Computed values

crystal	symmetry	system	functional	remark	result
RuOF adsorbed on Ru(0001) precovered with 7.9 O per nm²	-	1.02 nm² cell	rev-vdW-DF2	-	shortest bond from adsorbate Ru to surface Ru 2.38 Å; shortest bond from adsorbate O to surface Ru 1.97 Å; Ru-F bond length within the adsorbate 1.85 Å; Ru-O bond length within the adsorbate 1.80 Å
a-InGaZnO₄ at a low density of 5.53 g/cm³	-	O vacancy holding one H (charge 0; as H on metal; the missing O was bonded to 3 In and 1 Ga; nearest metals Ga at 1.9 Å, In at 2.6 Å, In at 2.6 Å, In at 3.2 Å and Ga at 3.2 Å)	HSE06 on r2SCAN geometries	not checked against measurements; a learned potential made the glass; this form is never the stable one in HSE06	standard deviation of the whole ESR pattern from In, Ga and H hyperfine splittings 497.2 mT; standard deviation of the whole ESR pattern from In, Ga and H hyperfine splittings (without the nucleus that adds most) 4.4 mT; participation ratio of the spin (as a share of a cell of about 170 atoms) 0.034
Ni(CH3N(CH3)CH2CHN(CH3)CH3) adsorbed on Ni/Si-terminated NiSi(010) (axes b < a < c)	-	-	rev-vdW-DF2	-	shortest bond from adsorbate Ni to surface Si 2.19 Å; shortest bond from adsorbate Ni to surface Ni 2.46 Å; shortest bond from adsorbate C to surface Si 2.03 Å; longest C-N bond length within the adsorbate 1.49 Å; C-C bond length within the adsorbate 1.55 Å; Ni-N bond length within the adsorbate 2.03 Å
a-In–Ga–Zn–O with cation ratio In:Ga:Zn = 4:2:3	-	Zn atom (bonded to 4 O; 3.51 Å from the defect) at interstitial H (charge -1; as a hydroxyl; nearest metals Ga at 2.3 Å, Zn at 2.5 Å, Zn at 2.5 Å, Zn at 2.5 Å and Ga at 2.6 Å)	r2SCAN meta-GGA	not checked against measurements; a learned potential made the glass; it may ionize in a larger cell; metals trap two of the electrons, and in HSE06 such forms are almost never as stable as charge +1; without the cell's charged background, about 0.2 eV higher per unit of positive charge; with the core hole its sign may differ	initial-state Zn 1s binding-energy shift (relative to its element's mean in the defect-free film) 0.37 eV; initial-state Zn 1s binding-energy shift (relative to the same atom without the defect) 0.02 eV
amorphous sp²-bonded BN	-	one Ar atom	rev-vdW-DF2 on r2SCAN+rVV10 geometries	not checked against measurements; the glass is a bond-switching model; in some cells counted from a lower form of the glass, or one of the path's saddles is unconfirmed, so the barrier may be too low	barrier to permeation (highest point of the easiest path through the glass, relative to the free gas, median over 5 cells) 3.35 eV; barrier to diffusion (highest point of the easiest path through the glass, relative to the lowest site, median over 5 cells) 3.59 eV
(CH₃)₃CNH₂ on the (321) surface of molybdenum	-	-	detailed balance with unit sticking on rev-vdW-DF2	this method missed its lab check on binding energies	log10 of the desorption rate constant in s⁻¹ (200 °C) 1.6; log10 of the desorption rate constant in s⁻¹ (300 °C) 4.3; log10 of the desorption rate constant in s⁻¹ (400 °C) 6.2
α-cristobalite SiO2(101) with 4.9 single silanols per nm²	-	reaction O-H* + HfCp(NMe2)3 → O-Hf(NMe2)3* + CpH (first ligand exchange), 1.63 nm² cell	transition-state theory on HSE06-D3(BJ)//r2SCAN+rVV10	r2SCAN+rVV10 missed its lab check on barriers; a higher saddle may lie on the way	log10 of the rate constant of crossing the barrier in s⁻¹ (from the adsorbed state, 100 °C) 2.1; log10 of the rate constant of crossing the barrier in s⁻¹ (from the adsorbed state, 200 °C) 4.4; log10 of the rate constant of crossing the barrier in s⁻¹ (from the adsorbed state, 300 °C) 5.9; log10 of the rate constant of crossing the barrier in s⁻¹ (from the adsorbed state, 400 °C) 7.0
tantalum disilicide (TaSi₂)	P6₂22	interstitial F atom, under 1 bar of F2, if no compound forms	PBEsol on rescaled r2SCAN geometries	not checked against measurements	log10 of the solubility in F atoms per host atom (100 °C) -19.0; log10 of the solubility in F atoms per host atom (400 °C) -12.4; log10 of the solubility in F atoms per host atom (800 °C) -9.2
technetium–silver neutral-atom pair in isolation	-	lowest electronic state found, classical scattering by the repulsive part of the potential, by centre-of-mass energy	scalar-relativistic CCSD(T)	not checked against measurements; less sure, as one determinant describes the pair poorly	momentum-transfer cross section (at 100 eV) 4.86 Å²; momentum-transfer cross section (at 300 eV) 3.12 Å²; momentum-transfer cross section (at 1000 eV) 1.82 Å²; momentum-transfer cross section (at 3000 eV) 0.995 Å²
the aqueous cleavage of the Si-C bond of Si(OH)3-CH2Cl (a cluster model of a low-k film, as made or after a plasma) by acid hydrolysis with H3O⁺	-	3 further explicit waters, etchant at 1 mol/L, direct path with no adduct	LC-ωPBE-D3(BJ)/SMD//B3LYP-D4	this method missed its lab check; probably too high, as the hydronium must stay beside the bond	Gibbs energy of the reactant complex relative to the separated reactants (25 °C) 30.5 kJ/mol; Gibbs energy of the transition state relative to the separated reactants (Si-O forms, Si-C breaks and 2 H transfers, 25 °C) 201.0 kJ/mol; Gibbs energy of the product complex relative to the separated reactants (25 °C) -45.1 kJ/mol
one added water molecule (whole or as two hydroxyls) in amorphous In-Zn oxide (In:Zn = 2:1)	-	at a site beside a void where it rests at charge 0 as two hydroxyls, with O bonded to In at 2.19 Å, In at 2.22 Å, In at 2.29 Å, and O bonded to In at 2.14 Å, In at 2.22 Å, In at 2.50 Å	HSE06 hybrid DFT	a learned potential made the glass; not checked against measurements, and a related check on crystals missed; one site in one model	energy as two hydroxyls less that as the whole molecule -0.32 eV
SiHF₃ surface species on a CoSi₂(111) slab with silicon termination	-	-	detailed balance with unit sticking on optB88-vdW//rev-vdW-DF2	the same calculation in rev-vdW-DF2 missed its lab check on binding energies	log10 of the desorption rate constant in s⁻¹ (200 °C) 12.8; log10 of the desorption rate constant in s⁻¹ (300 °C) 13.1; log10 of the desorption rate constant in s⁻¹ (400 °C) 13.2